Calculated properties

* free-standing ZrO<sub>2</sub> slab (parent phase: cubic Fm-3m, orientation: (110), cation layers: 3), adsorbates: none, symmetry: constrained: r2SCAN+rVV10 (remark: not checked against measurements; keeps its phase only while its symmetry is held; the k-mesh can miss a band edge) E<sub>ea</sub> relative to the bulk conduction-band edge (mean of both sides) 1.74 eV